First-principles data

tetragonal (P42/nmc) ZrO2 with Ba on 6.25% of the cation sites and compensating vacancies on 3.12% of the O sites (clamped to the polar phase's (111) plane at -2% biaxial strain, in its own lowest orientation, one quasi-random Zr30Ba2O62 cell) was studied in r2SCAN+rVV10 (remark: the tetragonal cell is distorted, and is tetragonal only on average), where its density ρ equals 6.097 g/cc and its effective polar phonon wavenumber equals 246 1/cm.